Q: What does MACE-MPA-0 (machine-learned potential) give for a sheet of WSSe?
A: The mean in-plane stiffness (2D Young's modulus) is 122.6 N/m.

Task: estimate the PET-OMat-S (machine-learned potential) result for a 2D form of InGaSe<sub>2</sub>.
Answer: mean in-plane stiffness (2D Young's modulus) 47.83 N/m

Task: estimate the PET-OMat-S (machine-learned potential) result for a 2D form of niobium disulfide.
Answer: mean in-plane stiffness (2D Young's modulus) 72.96 N/m

Task: estimate the DFT-PBE result for a 2D form of germanium selenide.
Answer: mean in-plane stiffness (2D Young's modulus) 30.78 N/m

Q: What does r2SCAN+D3(BJ) give for a sheet of Sb2Te3?
A: The mean in-plane stiffness (2D Young's modulus) is 63.92 N/m.

Q: What does DFT-PBEsol give for a sheet of C?
A: The mean in-plane stiffness (2D Young's modulus) is 345.4 N/m.

Q: What does PET-MAD-S 1.6 (machine-learned potential) give for a 2D form of cadmium chloride?
A: The mean in-plane stiffness (2D Young's modulus) is 27.40 N/m.

Task: estimate the DFT-PBEsol result for a 2D form of SnBrI.
Answer: mean in-plane stiffness (2D Young's modulus) 15.13 N/m

Task: estimate the BLYP result for a 2D form of gold(I) sulfate.
Answer: mean in-plane stiffness (2D Young's modulus) 23.05 N/m

Task: estimate the PET-OMat-S (machine-learned potential) result for a sheet of NbSnS4.
Answer: mean in-plane stiffness (2D Young's modulus) 32.48 N/m

Task: estimate the DFT-PBEsol result for a 2D form of molybdenum disulfide.
Answer: mean in-plane stiffness (2D Young's modulus) 134.4 N/m

Task: estimate the DFT-PBEsol result for a sheet of InGaTe2.
Answer: mean in-plane stiffness (2D Young's modulus) 49.63 N/m

Q: What does PBEsol+D3 give for a 2D form of bismuth telluride?
A: The mean in-plane stiffness (2D Young's modulus) is 61.07 N/m.

Task: estimate the SevenNet-l3i5 (machine-learned potential) result for a 2D form of bismuth selenide.
Answer: mean in-plane stiffness (2D Young's modulus) 45.16 N/m

Task: estimate the CHGNet 0.3.0 (machine-learned potential) result for a 2D form of germanium monosulfide (remark: doubtful: it relaxed to a cell whose proportions differ from the given one's by over 8%).
Answer: mean in-plane stiffness (2D Young's modulus) 10.25 N/m

Q: What does DFT (r2SCAN) give for a 2D form of GeBi<sub>2</sub>Te<sub>4</sub>?
A: The mean in-plane stiffness (2D Young's modulus) is 85.94 N/m.